ordered CsNa$_{1.5}$Li$_{0.5}$Sb$_{0.5}$As$_{0.5}$ [Pm, #6] by HSE06 (remark: without LO-TO splitting) → ω$_{max}$(Γ) 278 cm^-1
ZnNi2AuN [P4/mmm] by PBEsol (remark: without LO-TO splitting) → ω$_{max}$(Γ) 568 cm^-1
hafnium telluride (Hf$_{3}$Te$_{2}$) [I4/mmm, #139], biaxially strained by +0.75% in the (001) plane by r2SCAN+D3(BJ) (remark: without LO-TO splitting) → ω$_{max}$(Γ) 177 cm^-1
Y3PBi2 [P-3m1] by HSE06 (remark: without LO-TO splitting) → ω$_{max}$(Γ) 254 cm^-1
intermetallic Co$_{2}$In$_{3}$ [P$\bar{3}$m1, #164] by PBEsol (remark: without LO-TO splitting) → ω$_{max}$(Γ) 230 cm^-1
ordered Mg$_{0.2}$Zn$_{0.8}$Te [I$\bar{4}$m2, #119] by r2SCAN (remark: without LO-TO splitting) → ω$_{max}$(Γ) 297 cm^-1
Cd$_{2}$Be$_{4}$SOTe$_{4}$ [C2, #5] by PBEsol (remark: without LO-TO splitting) → ω$_{max}$(Γ) 738 cm^-1
intermetallic HfPdZn$_{4}$ [P4/mmm, #123] by N12 (remark: without LO-TO splitting) → ω$_{max}$(Γ) 181 cm^-1
ordered W$_{0.375}$Mo$_{0.625}$ [Im$\bar{3}$m, #229] by PBEsol (remark: without LO-TO splitting) → ω$_{max}$(Γ) 271 cm^-1
wurtzite BeS [P6$_{3}$mc, #186], under 4.5 GPa pressure by HSEsol (remark: without LO-TO splitting) → ω$_{max}$(Γ) 656 cm^-1
potassium thallium lead chloride (KTlPb$_{2}$Cl$_{6}$) [R3, #146] by PET-MAD-S 1.6 (machine-learned potential) (remark: without LO-TO splitting) → ω$_{max}$(Γ) 244 cm^-1
ordered Mg$_{2}$In$_{0.5}$Ga$_{0.5}$AsN$_{4}$ [Pm, #6] by r2SCAN (remark: without LO-TO splitting) → ω$_{max}$(Γ) 791 cm^-1